Simulation summary

According to r2SCAN, the (10-12) surface of intermetallic EuAgBi (P63/mmc) has a ΔE‡_diss(NH3*, r²SCAN) of 1.31 eV, a NH3 dissociation barrier starting from the gas-phase molecule at the r2SCAN level of 0.47 eV, a final-state energy for NH3 dissociation onto adjacent sites (r2SCAN) of -0.32 eV, a NH3 dissociation TS energy (r2SCAN) of 0.47 eV and a r²SCAN adsorption energy E_ads of molecularly adsorbed NH3 of -0.84 eV.
At the VASP (PBEsol with hybrid band edges) level, ZnTe, doped with 10^17.4 cm⁻³ As, grown at 1000 °C with anion share 0.65 (remark: in holes, at the solubility limit) shows a log10 of the doping limit per cubic centimeter of 18.99.
According to r2SCAN, the copper nickel fluoride CuNiF4 (Cmmm) has a highest magnetic moment on any atom of 1.68 μ_B, a μ_0M_s of 0.00 T and an energy gain of the FM state over the most stable alternative spin configuration of -27 meV per magnetic atom.
At the PBEsol level, NaAcS2 (P2/m) shows a formation energy from the elements of -1.81 eV atom⁻¹.
At the r2SCAN level, calcite CaCO3 shows a theoretical VBM–CBM gap of 5.80 eV.
According to HSE06, the zinc beryllium oxide ZnBe2O3 (Cc) has a theoretical minimum vertical gap between the valence and conduction bands of 5.52 eV.
At the r²SCAN+rVV10 level, the (10-10) surface of cesium magnesium chloride CsMgCl3 (P63/mmc) shows a specific surface energy of 0.21 J m⁻².
According to r²SCAN+rVV10, averaged at 300 K, the calcium mercury fluoride CaHg2F6 (I4/mmm) has an average hole effective mass of 8.75 m_0.
At the VASP (PBE) level, Si-face 3C-SiC(111) with mixed F/H/NH2 termination (1/3 ML each) under −3% strain shows a grafting energy of -0.491 eV per site, an ionization potential of 5.17 eV and an E_vac − E_CBM of 4.06 eV.
According to r²SCAN+rVV10, the (11-21) surface of lanthanum platinum boride LaPt2B (P6222) has a specific surface energy of 1.60 J m⁻².
At the r²SCAN+rVV10 level, Cs2Ag2IBr3 (Amm2) shows a cell volume per atom of 34.7 Å³/atom.
At the HSE06 level, PbCuAsS3 (Pmn21) shows a theoretical VBM–CBM gap of 1.68 eV. In the lab, it shows a band gap of 1.31 eV (orthorhombic).
At the RPBE level, the (130) surface of V3SiN (Cmcm) (remark: on (130), nearest to Si and V) shows an E_a(N2(g) dissociative adsorption, RPBE) of 0.60 eV, a dissociation barrier of adsorbed N2 (RPBE) of 0.86 eV, a RPBE energy of the N2 dissociation transition state relative to the gas-phase molecule and clean surface of 0.60 eV and a RPBE dissociative adsorption energy of N2 (adjacent fragments) of -1.22 eV.
At the r²SCAN+rVV10 level, PbGeTeO6 (P312) shows a cell volume per atom of 13.6 Å³/atom.
At the PBEsol level, In knocked out of InP at −2.5% strain shows a relaxation volume per defect pair of -14.6 Å3.
At the r2SCAN level, berlinite-type GaPO4 shows a formation energy from the elements of -2.31 eV atom⁻¹. Experiment gives GaPO4 (P3121) a formation enthalpy of -1413 kJ/mol (trigonal).